We ran MACE-MPA-0+D3(BJ) (machine-learned potential) on SnGeSiN4 [P21/m] (-2% biaxial strain in the (001) plane) and found that its total energy per atom referenced to zero strain is 8.023 meV atom⁻¹ and its average in-plane stress (tensile positive) is -5.009 GPa. We ran r2SCAN on Ba2KO9V3 [P-3m1, #164] and found that its calculated k-mesh bandgap (can be wider than the actual bandgap, values under 0.1 eV given as 0) is 0.00 eV. When Ga2PSb [P-4m2, #115] (+1.5% biaxial (001) strain at constant perpendicular cell length) is calculated with PBE0, the calculated minimum vertical band gap is 1.483 eV. We ran PBE on N2SnZn [P-6m2, #187] and found that its D_calc is 6.640 g/cm^3, its mean nearest-neighbour distance is 2.120 Å, its length of lattice vector a is 3.672 Å, its lattice constant c is 4.543 Å and its average distance from the Sn site to its 5 nearest neighbors is 2.181 Å.